When W$_{9}$Si (P4/nmm) is calculated with DFT (r2SCAN), the formation energy is -0.04 eV per atom.